Compound & Symmetry & Theory & Remark & Ea(O2(g) dissociative adsorption, RPBE) [eV] & RPBE activation energy for O2* dissociation [eV] & O2 dissociation TS energy (RPBE) [eV] \\
\hline
(001) monoclinic CsRbAg2PdTe3 surface & P21/m & RPBE & on (001), next to Rb and Te & 0.36 & 0.59 & 0.36 \\